Calculated properties

[DFT-PBEsol] a single Co adatom on Cu(111) with a quarter monolayer of S (remark: not checked against measurements; the added element's arrangement is assumed): adatom migration barrier for hopping in the most favorable direction = 0.688 eV
[DFT-HSE06] diamond cubic Si, defect pair of a zinc substitutional and a germanium substitutional, charge +1, spin 3/2, about C3v symmetry, nucleus: Zn with 3 Si at 2.44 to 2.45 Å and 1 Ge at 2.49 Å, part of the defect and with the most spin (remark: the ground state is unsure; probably depends on the cell's size; sensitive to the k-mesh): ⁶⁷Zn electric quadrupole coupling e²qQ/h = 5.21 MHz, asymmetry parameter of the electric-field-gradient (EFG) tensor = 0.00, spin-up minus spin-down electron count in the atom's Voronoi cell = 0.352 electrons, l = 0 projected spin population in the atom's PAW sphere = -0.008 electrons, net p-electron spin within the atom's projector augmented-wave sphere = 0.170 electrons, integrated d spin density inside the atomic PAW sphere = 0.020 electrons
[r2SCAN+rVV10] zinc blende InSb, substitutional copper impurity at the indium site: Bader charge of the Cu atom in charge state -1 = 0.01 e, Bader charge of the Cu atom in charge state -2 = 0.00 e
[r2SCAN-D4//PBE0-D3(BJ)] gas-phase reaction BiH2(NiPr2) → BiH2(NHiPr) + propene (remark: not checked against measurements): single-step enthalpy barrier at 298 K = 232.1 kJ mol⁻¹
[DFT-HSE06] 4H-SiC (P63mc), vacancy of Si next to interstitial O, 4H polytype, charge +1, spin 1/2, on the hexagonal site of Si, about Cs symmetry, nucleus: Si with 4 C at 1.87 to 1.98 Å, 3.15 Å from the atom with the most spin (remark: a lower, rearranged state exists; the isotropic part lacks core polarization): A_iso(²⁹Si) = 2.63 MHz, silicon-29 dipolar hyperfine coupling constant (A∥ − A_iso)/2 = -0.45 MHz
[LC-ωPBE-D3(BJ)/SMD//B3LYP-D4] the aqueous cleavage of the Si-O bond of SiH-O at a corner of the cage Si4O6, whose other corners bear H (a cluster model of hydrogen silsesquioxane) by HF with H3O⁺, 3 further explicit waters, etchant at 1 mol/L, its parts already together, associative path (remark: this method missed its lab check): ΔG‡ at 25 °C (maximum rise in G from the reactants or any prior minimum) = 46.2 kJ mol⁻¹, lg(k/s⁻¹) per bond from Eyring theory at 25 °C and c(preassociated etchant) = 1 mol/L = 4.7
[scalar-relativistic CCSD(T)] an isolated pair of neutral Na and W atoms, lowest electronic state found, relative to the separate atoms (remark: not checked against measurements; lacks spin-orbit coupling, which matters here): interatomic potential energy U(r) at r = 0.9 Å = 143.1 eV, interatomic potential energy U(r) at r = 1 Å = 94.63 eV, interatomic potential energy U(r) at r = 1.1 Å = 63.03 eV, interatomic potential energy U(r) at r = 1.2 Å = 41.70 eV, interatomic potential energy U(r) at r = 1.3 Å = 27.83 eV, interatomic potential energy U(r) at r = 1.4 Å = 18.82 eV
[ωB97M-V//ωB97X-D3(BJ)] gas-phase dissociation CH2NMe2⁺ → CH3N(CH)CH3⁺ + H, parent molecule: dimethylaminomethyl radical (remark: not checked against measurements): dissociation energy (T = 0 K) = 4.98 eV
[DD-PBE0] O vacancy in amorphous In–Ga–Zn–O with a cation ratio In:Ga:Zn of 3:1:2, structure 7, 168 atoms per cell, EF = EC, μ = ½E(O2) (remark: a learned potential made the glass; not checked against measurements): defect formation energy at the lowest-energy site, q = +2 = 2.04 eV, defect formation energy at the lowest-energy site, q = 0 = 2.70 eV
[r2SCAN+rVV10] bare, unpassivated (110) NiAl, C atom (bonded to 2 H and 2 C) of intact adsorbed EtCOOH, coverage 1.08 × 10¹⁴ cm⁻²: length of the shortest carbon–hydrogen bond = 1.09 angstrom, maximum bond distance r_max(C–H) = 1.10 angstrom, shortest C–C bond = 1.49 angstrom, length of the longest carbon–carbon bond = 1.52 angstrom, height along the surface normal, measured from the adsorbate-free slab's topmost heavy atom = 4.5 angstrom
[rev-vdW-DF2] Ru(EtCp) adsorbed on Ru(0001) (remark: this method missed its lab check): formation energy E_f with respect to solid ruthenium and gaseous CH4 and H2 = 5.88 eV
[transition-state theory on HSE06-D3(BJ)//r2SCAN+rVV10 with a CCSD(T) cluster correction] amorphous SiO2 with 4.1 OH per nm², etch step (*O)SiF3 + CH2F2(g) → *OCH2F + SiF4(g) (CH2F2 breaking the last Si-O back bond; once the site has reacted with 2 HF), at the Si that starts bonded to F at 1.56, F at 1.57, F at 1.57 and O at 1.60 Å, whose 1.60 Å bond breaks, 1.45 nm² cell (remark: r2SCAN+rVV10 missed its lab check on barriers; one patch of a glass that a learned potential made; one site of one small amorphous model; the surface is metastable, as it has a lower form): log10 of the forward rate per vacant site (s⁻¹) from the gas at a reactant partial pressure of 1 Torr and 25 °C = -32.5, log10 of the forward rate per vacant site (s⁻¹) from the gas at a reactant partial pressure of 1 Torr and 250 °C = -18.0, log10 of the forward rate per vacant site (s⁻¹) from the gas at a reactant partial pressure of 1 Torr and 600 °C = -10.1, common logarithm of the rate coefficient in s⁻¹ for crossing the barrier from the adsorbed state at 25 °C = -26.0, common logarithm of the rate coefficient in s⁻¹ for crossing the barrier from the adsorbed state at 250 °C = -10.0, common logarithm of the rate coefficient in s⁻¹ for crossing the barrier from the adsorbed state at 600 °C = -1.4